compound & space group & system & functional & remark & result \\
\hline
Ge2N8Ti5 & R-3m & - & r2SCAN meta-GGA & - & contrast of the reflectance between polarisations at 555 nm 3 points \\
BeMoO4 (beryllium molybdate) & I-4 & - & r²SCAN+U & - & volume 19.0 Å³ per atom \\
Ag2BaSnTe4 & I222 & - & r²SCAN+rVV10 & - & density 6.08 g/cm³; energy above competing phases 35 meV/atom; cohesive energy 3.39 eV/atom; states at Fermi level 0.03 per eV per atom \\
CuGa2O4 (copper(II) gallate) & I41/amd & temperature: 300 & Boltzmann equation in r²SCAN+U & without scattering by spins & mean lattice thermal conductivity in r2SCAN+U at 300 K 3.50 W/(m K); lattice thermal conductivity in its worst direction at 300 K by the Boltzmann equation in r2SCAN+U 3.02 W/(m K); ratio of the best direction's lattice thermal conductivity to the worst's at 300 K by the Boltzmann equation in r2SCAN+U 1.26 \\
Bi2Hf4Ir3Pt2ScSn2Te & Imm2 & - & HSE06 hybrid DFT & - & calculated band gap 0.52 eV \\
BeSi3V2 & C2221 & (031) face & r2SCAN meta-GGA & - & work function 4.16 eV \\
CoBe8Ga & R-3m & - & r2SCAN meta-GGA & - & volume 8.9 Å³ per atom \\
Ga2Li & Cmmm & - & r2SCAN meta-GGA & - & net moment 0.00 μB per atom \\
orthorhombic lanthanum manganese oxide & - & - & r2SCAN meta-GGA & - & least plasma energy over polarisations 2.81 eV; ratio of the second-greatest to the greatest of the three principal plasma energies 1; share of sunlight that a flat surface absorbs 73 %; transmittance of daylight through a film 10 nm thick 94 %; plasmonic quality −ε1/ε2 at 633 nm 0.00; reflectance at 633 nm 6 % \\
BiNaTe4Y4 & R-3m & - & r2SCAN meta-GGA & - & density 5.94 g/cm³; energy above competing phases 9 meV/atom; cohesive energy 4.37 eV/atom; states at Fermi level 0.35 per eV per atom \\
B2CoSc & Cmcm & - & GGA-PBEsol & - & net moment 0.00 μB per atom \\
La2O & P4/mmm & - & r2SCAN meta-GGA & - & resistivity at 300 K of a square wire 8 nm wide in r2SCAN, with any correction for spin-orbit coupling 61.7 μΩ cm; Drude lifetime of the electrons at 300 K 3.0 fs; phonon-limited resistivity at 77 K by Ziman's formula in r2SCAN, with any correction for spin-orbit coupling 11.61 μΩ cm; plasma energy in r2SCAN 5.31 eV; rise of the phonon-limited resistivity with temperature at 300 K in r2SCAN, with any correction for spin-orbit coupling 0.350 % per K; ratio of the highest to the lowest resistivity by direction in r2SCAN, with any correction for spin-orbit coupling 1.14 \\
Ge4STe3 & R-3m & temperature: 600, bands: hse06, carriers: electrons, doping: 19 & r²SCAN's bands fitted to HSE06's (with spin-orbit coupling) & - & band gap of the bands used, in HSE06 with spin-orbit coupling 0.40 eV \\
AlAs2GaSi6 & R3m & - & r²SCAN+rVV10 & - & density 3.27 g/cm³; energy above competing phases 38 meV/atom; cohesive energy 4.35 eV/atom \\
BCPSi & R3m & - & r2SCAN meta-GGA & - & net moment 0.00 μB per atom \\
Mg3O11Ta6 & P-3m1 & (02-21) face & r2SCAN meta-GGA & may be polar & surface energy 1.91 J/m² \\
Sc4Ir7Ge6 & Im-3m & (100) surface & r2SCAN meta-GGA & - & surface energy 2.10 J/m² \\
Li5Sb4Si & P4/m & - & r2SCAN meta-GGA & - & least plasma energy over polarisations 4.47 eV; ratio of the second-greatest to the greatest of the three principal plasma energies 1 \\
Cs2Hg2Sb4SnZn & C222 & start: r²SCAN & GW (G0W0 from r²SCAN) & - & calculated band gap 0.83 eV \\
MgZnGe2As4 & C2 & - & r²SCAN+rVV10 & - & density 4.76 g/cm³; energy above competing phases 12 meV/atom; cohesive energy 3.26 eV/atom \\
Ca5MgN8O2Zn8 & R-3m & (0001) face & r2SCAN meta-GGA & - & surface energy 0.86 J/m² \\
Mn3ClF5 & Cm & - & r²SCANh & - & energy of formation -2.78 eV per atom \\
AlGeH4NO4 & I-4 & - & G0W0 with spin-orbit coupling & - & calculated band gap 7.56 eV \\
Ca4N3Zr & R-3m & - & r2SCAN meta-GGA & - & width of the clear window above the lowest plasmon 0.00 eV; width of the hyperbolic range of photon energy 0.98 eV; chroma C* 9; lightness L* 50; redness a* 7; yellowness b* -5 \\
BBeMgN & P-3m1 & - & anisotropic Eliashberg theory in r²SCAN & - & superconducting temperature by anisotropic Eliashberg theory in r2SCAN 30.0 K \\
GaN4PZn2 & Pmn21 & - & HSE06 hybrid DFT & - & net moment 0.00 μB per atom \\
Cu10O6Sr & Pnna & temperature: 300 & Boltzmann equation in r²SCAN+U & - & mean lattice thermal conductivity at 300 K by the Boltzmann equation in r2SCAN+U 1.18 W/(m K); lattice thermal conductivity in its worst direction at 300 K by the Boltzmann equation in r2SCAN+U 0.96 W/(m K); ratio of the best direction's lattice thermal conductivity to the worst's at 300 K by the Boltzmann equation in r2SCAN+U 1.52; mean width of the phonons, as a share of their frequency, in r2SCAN+U at 300 K 3.1 %; share of the lattice thermal conductivity that is tunnelling between modes in r2SCAN+U at 300 K 32 % \\
α1-Cr2P2O7 & C2/c & - & r²SCAN+U & - & bulk modulus 98 GPa \\
LiHfPdIn & F-43m & temperature: 300 & r2SCAN meta-GGA & - & lattice thermal conductivity in its best direction at 300 K by the Boltzmann equation in r2SCAN 11.61 W/(m K); mean lattice thermal conductivity with one isotope of each element at 300 K by the Boltzmann equation in r2SCAN 12.03 W/(m K); share of the heat-carrying phonons' scattering that is by four-phonon collisions at 300 K by the Boltzmann equation in r2SCAN 13.9 %; free path beyond which half of the heat is carried at 300 K by the Boltzmann equation in r2SCAN 32.5 nm; lattice thermal conductivity along a at 300 K by the Boltzmann equation in r2SCAN 11.61 W/(m K); lattice thermal conductivity along b at 300 K by the Boltzmann equation in r2SCAN 11.61 W/(m K) \\
Ge3I2Se2 & R-3m & (0001) face & r²SCAN+rVV10 & - & surface energy 0.13 J/m² \\
AlSi2C2N & R3m & (11-20) surface & r2SCAN meta-GGA & - & surface energy 2.83 J/m² \\
GeMnO5Ti & P-1 & - & r²SCAN+U & - & density 4.38 g/cm³; energy above competing phases 29 meV/atom \\